We ran r2SCAN molecular dynamics on the Ga primary knock-on atom (PKA) in cubic gallium antimonide (F-43m) (primary knock-on atom with 4 bonds to antimony, 0 K simulation cell of 144 atoms, launched roughly 3° off [-1-1-1] and 68° from head-on toward a bonded neighbor, launch line passing 2.3 Å from the antimony atom 4.5 Å ahead) (remark: not checked against measurements) and found that its threshold displacement energy (for any lasting damage) is 6.04 eV and its threshold displacement energy (for a Frenkel pair, not necessarily of the struck atom) is 6.04 eV.